hydroxylated α-Al2O3(0001), with 15.3 bridging OH per nm², Cl atom (in ClTi; bonded to Ti) of the adsorbed product of the step O-H* + (O)2TiCl2* → (O)3TiCl* + HCl (earlier: TiCl4 binds at O-H and loses Cl as HCl, then the grafted group loses Cl as HCl to another O-H), coverage 0.73 per nm² by r2SCAN ΔSCF on r2SCAN+rVV10 geometries (remark: not checked against measurements; the product may have lower forms) -> core-level Cl 2p3/2 binding-energy shift (relative to Cl bonded to Ti in gaseous TiCl4) -3.09 eV, initial-state part of the Cl 2p3/2 shift (relative to Cl bonded to Ti in gaseous TiCl4) -2.50 eV, final-state (screening) part of the Cl 2p3/2 shift (relative to Cl bonded to Ti in gaseous TiCl4) -0.59 eV